Calculations on FeNi$_{4}$Ga$_{6}$ [Immm] with r2SCAN meta-GGA yield a K$_{0}$ of 149 GPa.
With r2SCAN+U, we obtain for CaMn2F6 [C2/c] a K$_{0}$ of 78 GPa.
Calculations on CaMgTe$_{2}$ [R$\bar{3}$m] with r2SCAN+rVV10 yield a K$_{0}$ of 46 GPa.
Calculations on ZrTaN$_{3}$ [Ibca] with r2SCAN meta-GGA yield a K$_{0}$ of 258 GPa.
Calculations on Mn$_{4}$Fe$_{3}$ [I4/mmm] with r2SCAN meta-GGA yield a K$_{0}$ of 92 GPa.
With r2SCAN meta-GGA, we obtain for IrCuZn$_{3}$ [Cmmm] a K$_{0}$ of 163 GPa.
With r2SCAN meta-GGA, we obtain for MnHf$_{3}$N$_{3}$ [P4/nmm] a K$_{0}$ of 233 GPa.
Calculations on Ti3NbFe6Sb4 [Cmm2] with r2SCAN meta-GGA yield a K$_{0}$ of 129 GPa.
Calculations on KSrMnRuO$_{6}$ [F$\bar{4}$3m] with r2SCAN meta-GGA yield a K$_{0}$ of 157 GPa.
With r2SCAN+U, we obtain for NiMo$_{2}$O$_{6}$ [C2/m] a K$_{0}$ of 155 GPa.
With r2SCAN meta-GGA, we obtain for Al$_{3}$BC$_{3}$ [P6$_{3}$/mmc] a K$_{0}$ of 159 GPa. Experiment gives Al3BC3 (phase not stated) a bulk modulus of 123 GPa (ceramic).
With r2SCAN+U, we obtain for InCrMo2O6 [R3] a K$_{0}$ of 203 GPa.
Calculations on BeSc$_{3}$C$_{2}$F$_{3}$ [P6$_{3}$mc] with r2SCAN meta-GGA yield a K$_{0}$ of 92 GPa.
With r2SCAN meta-GGA, we obtain for V$_{2}$SiO$_{4}$ [Pnma] a K$_{0}$ of 144 GPa.
With r2SCAN meta-GGA, we obtain for BaHfN2 [P4/nmm] a K$_{0}$ of 112 GPa.
Calculations on MnAlSi [I4mm] with r2SCAN meta-GGA yield a K$_{0}$ of 188 GPa.